First-principles data

Within DFT (r2SCAN), Cu2Ge2Y(101) surface (space group I4/mmm, no. 139) (terminated by half a layer of Y over Cu) is found to have an outer atoms move out from slab middle (Y) of -0.38 Å.
The (101) surface of ZrTe3 (space group P21/m) (ending in Te over Te and Te) was studied in r2SCAN+rVV10, where its outer atoms move out from slab middle (Te) equals 0.02 Å.
Within r2SCAN+rVV10, Bi2La6Sb3Se(11-2) surface (space group C2/m, no. 12) (terminated by Bi2La6Sb3Se over Bi2La6Sb3Se) is found to have an outer atoms move out from slab middle (Bi) of 0.16 Å and an outer atoms move out from slab middle (Se) of -0.15 Å.
BaNiO8S2(110) surface (space group C2/m, no. 12) (terminated by O over S, O and 2 O) was studied in r2SCAN+U, where its outer atoms move out from slab middle (O) equals -0.10 Å.